Simulation summary

[r2SCAN meta-GGA] SrMg₂Cd₄ [I4/mmm, no. 139]: width of the energy range where the principal components of Re ε differ in sign = 0.00 eV, ⟨ε_2^inter⟩ (800–2500 nm) = 53
[r2SCAN meta-GGA] Ca₃Ag₂Ga₄ [C2/m, no. 12]: width of the energy range where the principal components of Re ε differ in sign = 0.00 eV, ⟨ε_2^inter⟩ (800–2500 nm) = 27
[r2SCAN meta-GGA] Hf₃Pd [P4/mmm, no. 123]: width of the energy range where the principal components of Re ε differ in sign = 0.00 eV, ⟨ε_2^inter⟩ (800–2500 nm) = 41
[r2SCAN meta-GGA] Ni5Al3 [Cmmm]: width of the energy range where the principal components of Re ε differ in sign = 0.00 eV, ⟨ε_2^inter⟩ (800–2500 nm) = 43
[r2SCAN meta-GGA] CaRh₂In₂ [P4/mbm, no. 127]: width of the energy range where the principal components of Re ε differ in sign = 0.00 eV, ⟨ε_2^inter⟩ (800–2500 nm) = 23
[r2SCAN+rVV10] CaBi [P6₃/mmc, no. 194]: width of the energy range where the principal components of Re ε differ in sign = 1.48 eV, ⟨ε_2^inter⟩ (800–2500 nm) = 0.11
[r2SCAN meta-GGA] MgSn [Amm2, no. 38]: width of the energy range where the principal components of Re ε differ in sign = 0.00 eV, ⟨ε_2^inter⟩ (800–2500 nm) = 57
[r2SCAN+rVV10] CsTl₄Sb₂ [Cmmm, no. 65]: width of the energy range where the principal components of Re ε differ in sign = 0.00 eV, ⟨ε_2^inter⟩ (800–2500 nm) = 26
[r2SCAN meta-GGA] SrPdIn [C2/m, no. 12]: width of the energy range where the principal components of Re ε differ in sign = 0.00 eV, ⟨ε_2^inter⟩ (800–2500 nm) = 34
[r2SCAN meta-GGA] LiNi₃Si [Cmcm, no. 63]: width of the energy range where the principal components of Re ε differ in sign = 0.00 eV, ⟨ε_2^inter⟩ (800–2500 nm) = 30
[r2SCAN meta-GGA] TiCu4ZnGa2 [P4/mmm]: width of the energy range where the principal components of Re ε differ in sign = 0.00 eV, ⟨ε_2^inter⟩ (800–2500 nm) = 36
[r2SCAN+rVV10] Pd₂RhTe₆ [C2/m, no. 12]: width of the energy range where the principal components of Re ε differ in sign = 0.00 eV, ⟨ε_2^inter⟩ (800–2500 nm) = 44
[r2SCAN meta-GGA] Mg₂Pt₃Ga [R-3m, no. 166]: width of the energy range where the principal components of Re ε differ in sign = 0.00 eV, ⟨ε_2^inter⟩ (800–2500 nm) = 33
[r2SCAN meta-GGA] Sr₅Zn₆ [Cmmm, no. 65]: width of the energy range where the principal components of Re ε differ in sign = 0.00 eV, ⟨ε_2^inter⟩ (800–2500 nm) = 31
[r2SCAN meta-GGA] Mg₂Pt₄ZnSi₃ [P-4m2, no. 115]: width of the energy range where the principal components of Re ε differ in sign = 0.00 eV, ⟨ε_2^inter⟩ (800–2500 nm) = 46
[r2SCAN meta-GGA] BaCu3Zn2 [P6/mmm]: width of the energy range where the principal components of Re ε differ in sign = 0.00 eV, ⟨ε_2^inter⟩ (800–2500 nm) = 33
[r2SCAN meta-GGA] Zn₂Ga₄Al₃ [P3m1, no. 156]: width of the energy range where the principal components of Re ε differ in sign = 0.00 eV, ⟨ε_2^inter⟩ (800–2500 nm) = 101
[r2SCAN meta-GGA] Sr₂PtRhN₂ [Pmmm, no. 47]: width of the energy range where the principal components of Re ε differ in sign = 1.26 eV, ⟨ε_2^inter⟩ (800–2500 nm) = 9.2
[r2SCAN meta-GGA] NbPdZn₂ [P4/mmm, no. 123]: width of the energy range where the principal components of Re ε differ in sign = 0.00 eV, ⟨ε_2^inter⟩ (800–2500 nm) = 37
[r2SCAN+rVV10] SrTi₈S₁₆ [P-3m1, no. 164]: width of the energy range where the principal components of Re ε differ in sign = 0.20 eV, ⟨ε_2^inter⟩ (800–2500 nm) = 4.4
[r2SCAN meta-GGA] BaCd₂ [Imma, no. 74]: width of the energy range where the principal components of Re ε differ in sign = 0.00 eV, ⟨ε_2^inter⟩ (800–2500 nm) = 35
[r2SCAN meta-GGA] Nb₆MoPt [I4/mmm, no. 139]: width of the energy range where the principal components of Re ε differ in sign = 0.00 eV, ⟨ε_2^inter⟩ (800–2500 nm) = 64
[r2SCAN meta-GGA] La₂MgFeC [P4/mmm, no. 123]: width of the energy range where the principal components of Re ε differ in sign = 0.00 eV, ⟨ε_2^inter⟩ (800–2500 nm) = 34
[r2SCAN meta-GGA] SrCa₂Zn₂In₂ [R-3m, no. 166]: width of the energy range where the principal components of Re ε differ in sign = 0.00 eV, ⟨ε_2^inter⟩ (800–2500 nm) = 19
[r2SCAN meta-GGA] Sc₅ZnIn₃ [P6₃/mcm, no. 193]: width of the energy range where the principal components of Re ε differ in sign = 0.00 eV, ⟨ε_2^inter⟩ (800–2500 nm) = 44
[r2SCAN meta-GGA] CrSbSe2 [R-3m]: width of the energy range where the principal components of Re ε differ in sign = 0.68 eV, ⟨ε_2^inter⟩ (800–2500 nm) = 6.0
[r2SCAN meta-GGA] Sr₃LaPd₄ [P4/mmm, no. 123]: width of the energy range where the principal components of Re ε differ in sign = 0.00 eV, ⟨ε_2^inter⟩ (800–2500 nm) = 24
[r2SCAN meta-GGA] Nb₈Zn [I4/mmm, no. 139]: width of the energy range where the principal components of Re ε differ in sign = 0.00 eV, ⟨ε_2^inter⟩ (800–2500 nm) = 64
[r2SCAN meta-GGA] CaAlGe [P6₃/mmc, no. 194]: width of the energy range where the principal components of Re ε differ in sign = 0.00 eV, ⟨ε_2^inter⟩ (800–2500 nm) = 8.6
[r2SCAN meta-GGA] YScCu₂ [P4/mmm, no. 123]: width of the energy range where the principal components of Re ε differ in sign = 0.00 eV, ⟨ε_2^inter⟩ (800–2500 nm) = 33
[r2SCAN meta-GGA] SrAl₁₂ [I4/mmm, no. 139]: width of the energy range where the principal components of Re ε differ in sign = 0.00 eV, ⟨ε_2^inter⟩ (800–2500 nm) = 96
[r2SCAN meta-GGA] Hf₂ZrPd₃ [P4/mmm, no. 123]: width of the energy range where the principal components of Re ε differ in sign = 0.00 eV, ⟨ε_2^inter⟩ (800–2500 nm) = 43